{"compound": "LaHfNO2", "space_group": "No. 51", "system": "in the LaTiNO2 lattice", "method": "r2SCAN", "directionally averaged hole effective mass (harmonic mean) [m0]": 0.568}
{"compound": "SnZrTi2O8", "space_group": "Pmm2", "method": "PBEsol", "directionally averaged hole effective mass (harmonic mean) [m0]": 1.109}
{"compound": "Ga2Al4As3Sb3", "space_group": "No. 8", "system": "under biaxial strain of -1.5% in the (100) plane", "method": "PBEsol", "remark": "doubtful", "directionally averaged hole effective mass (harmonic mean) [m0]": 0.138}
{"compound": "GaAl3P3As", "space_group": "R3m", "system": "+3% uniaxial strain along [0001], other dimensions held", "method": "PBEsol", "directionally averaged hole effective mass (harmonic mean) [m0]": 0.288, "strain energy per atom [meV/atom]": 9.074, "uniaxial stress σ (positive in tension) [GPa]": 4.614}
{"compound": "BiInGa2O6", "space_group": "No. 146", "method": "optB88-vdW", "directionally averaged hole effective mass (harmonic mean) [m0]": 1.845}
{"compound": "half-Heusler TaFeSb", "space_group": "F-43m", "system": "-0.5% biaxial strain in the (001) plane", "method": "LDA", "directionally averaged hole effective mass (harmonic mean) [m0]": 0.944}
{"compound": "HfZrSi2O8", "space_group": "No. 119", "method": "LDA", "directionally averaged hole effective mass (harmonic mean) [m0]": 2.232}
{"compound": "SbAlO3", "space_group": "P4mm", "system": "at 1 GPa", "method": "LDA", "directionally averaged hole effective mass (harmonic mean) [m0]": 0.410}
{"compound": "Cs4SnPb3Br12", "space_group": "Im-3m", "method": "r2SCAN", "directionally averaged hole effective mass (harmonic mean) [m0]": 0.148}
{"compound": "Ti2N2O", "space_group": "No. 36", "method": "RPBE", "remark": "doubtful", "directionally averaged hole effective mass (harmonic mean) [m0]": 1.875}
{"compound": "GaBP2", "space_group": "No. 160", "system": "under biaxial strain of -0.8% in the (0001) plane", "method": "r²SCAN+D3(BJ)", "directionally averaged hole effective mass (harmonic mean) [m0]": 0.264}
{"compound": "Sn3S2Se4", "space_group": "No. 156", "system": "uniaxial [1-100] strain of +1.5%", "method": "PBE+D3(BJ)", "directionally averaged hole effective mass (harmonic mean) [m0]": 0.644, "strain energy per atom [meV/atom]": 1.599, "uniaxial stress σ (positive in tension) [GPa]": 1.396}
{"compound": "cubic perovskite lead(II) titanate", "method": "PBE", "directionally averaged hole effective mass (harmonic mean) [m0]": 0.416}
{"compound": "SnGeS2", "space_group": "R3m", "method": "PBE", "directionally averaged hole effective mass (harmonic mean) [m0]": 0.164, "G_Hill [GPa]": 20.87, "isotropic Young's modulus in the Voigt–Reuss–Hill (VRH) scheme [GPa]": 52.55, "elastic stiffness coefficient c11 [GPa]": 89.74, "elastic stiffness coefficient c12 [GPa]": 24.50}
{"compound": "SnSi5C6", "space_group": "No. 8", "method": "GFN1-xTB (tight binding)", "directionally averaged hole effective mass (harmonic mean) [m0]": 1.243}
{"compound": "cubic cadmium(II) selenide", "space_group": "No. 216", "method": "r²SCAN+rVV10", "directionally averaged hole effective mass (harmonic mean) [m0]": 0.222, "experimental value": "CdSe (P63mc): hole mass = 0.6 m_e (density-of-states)"}